DFT results

wurtzite ZnO [P63mc], F on O's site next to N on O's site, charge +1, spin 1/2, about Cs symmetry, nucleus: Zn with 1 N at 1.94 Å and 3 O at 1.98 to 1.99 Å, 1.94 Å from the atom with the most spin by PBEsol on HSE06 geometries → quadrupole coupling eQVzz/h of ⁶⁷Zn -14.8 MHz, net spin on the atom (in its Voronoi cell) 0.021 electrons